Simulation summary

With HSE06, we obtain for an O vacancy with added H near the interface of amorphous Hf0.5Zr0.5O2 on amorphous SiO2 (1.2 Å into the amorphous Hf0.5Zr0.5O2 from interface 1) (remark: one site in one model; shallow levels aren't counted; the passivant doesn't stay bonded at the defect; includes a wider rearrangement of the stack) a stable charge state at the a-Hf0.5Zr0.5O2 VBM of 3 e and a charge state of lowest formation energy at the conduction band minimum of amorphous Hf0.5Zr0.5O2 of 1 e.